{"formula": "ordered Al0.75Ga0.25H3", "sg": "R-3m, #166", "xc": "PET-OMat-S (machine-learned potential)", "mean atomic volume [Å³/atom]": 11.9}
{"formula": "W2CrMoO12 (tungsten chromium molybdenum oxide)", "sg": "P4, #75", "xc": "SevenNet-l3i5 (machine-learned potential)", "mean atomic volume [Å³/atom]": 13.9}
{"formula": "AuInSn intermetallic", "sg": "R-3m, #166", "xc": "DFT-r2SCAN", "mean atomic volume [Å³/atom]": 24.4}
{"formula": "Y2CoAgSb2", "sg": "R3m", "xc": "DFT-PBEsol", "mean atomic volume [Å³/atom]": 22.2}